| crystal | space group | system | method | remark | ΔQ in the one-dimensional configuration coordinate diagram (+1/0) [amu^½ Å] | peak atomic displacement for the +1/0 charge-state pair [angstrom] |
|---|---|---|---|---|---|---|
| beta-Si3N4 | P63/m | vacancy on the N sublattice complexed with a Mg atom occupying a Si lattice site, at the N site with 3 Si neighbors (average distance 1.73 Å), spin moment 0 μB in the +1 charge state and 1 μB in the 0 charge state | HISS | one charge is never the lowest (negative U) | 3.59 | 0.55 |
| 4H-SiC | P63mc | O on C's site next to a vacancy of Si, on the hexagonal site of C and the quasi-cubic site of Si, net spin 1 μB at charge +1 and 2 μB at charge 0 | r2SCAN | may be a broken-symmetry spin state | 0.63 | 0.06 |